- rhombohedral ordered In0.4Ga0.2Al0.4As [R3m]: MACE-MPA-0 (machine-learned potential) lowest zone-centre optic mode frequency (negative when imaginary) 34.56 cm⁻¹
- monoclinic Sn2Ge4Se3Te3 [Cm]: SevenNet-l3i5 (machine-learned potential) lowest zone-centre optic mode frequency (negative when imaginary) 42.12 cm⁻¹
- orthorhombic ordered Ta0.5Nb0.5As0.5P0.5 [Imm2]: PBEsol lowest zone-centre optic mode frequency (negative when imaginary) 138.0 cm⁻¹
- trigonal TaNbC [P3m1]: PBEsol lowest zone-centre optic mode frequency (negative when imaginary) 149.9 cm⁻¹
- TaSnS4 [P2/m]: optB88-vdW lowest zone-centre optic mode frequency (negative when imaginary) -60.54 cm⁻¹
- rhombohedral ordered Ga0.4Al0.6P0.8As0.2 [R3m]: PBE lowest zone-centre optic mode frequency (negative when imaginary) 59.67 cm⁻¹
- L10 PdNi: EAM (force field) lowest zone-centre optic mode frequency (negative when imaginary) 167.2 cm⁻¹
- PbMnCl2I2 [P2/m]: PBE+D3(BJ) lowest zone-centre optic mode frequency (negative when imaginary) 38.67 cm⁻¹
- β-tin nitride: SevenNet-0 (machine-learned potential) lowest zone-centre optic mode frequency (negative when imaginary) 54.11 cm⁻¹
- ScIrSi3 [I4mm]: MACE-MPA-0 (machine-learned potential) lowest zone-centre optic mode frequency (negative when imaginary) 91.35 cm⁻¹
- rhombohedral TlBiSeTe [R3m]: SevenNet-l3i5 (machine-learned potential) lowest zone-centre optic mode frequency (negative when imaginary) 35.53 cm⁻¹
- trigonal FeCoNi [P3m1]: PET-OMat-S (machine-learned potential) lowest zone-centre optic mode frequency (negative when imaginary) 100.9 cm⁻¹
- tetragonal Ti3NbN4 [P4/mmm]: PBE lowest zone-centre optic mode frequency (negative when imaginary) 148.8 cm⁻¹
- MgZr2TiBi2 [Immm]: PET-OMat-S (machine-learned potential) lowest zone-centre optic mode frequency (negative when imaginary) 50.07 cm⁻¹
- CdIn2 [C2/m]: PET-OMAD-S (machine-learned potential) (remark: doubtful: it relaxed to a cell whose proportions differ from the given one's by over 8%) lowest zone-centre optic mode frequency (negative when imaginary) 36.34 cm⁻¹
- orthorhombic ordered Mg0.2Cd0.8S0.2Se0.8 [Imm2]: PET-OMAD-S (machine-learned potential) lowest zone-centre optic mode frequency (negative when imaginary) 34.20 cm⁻¹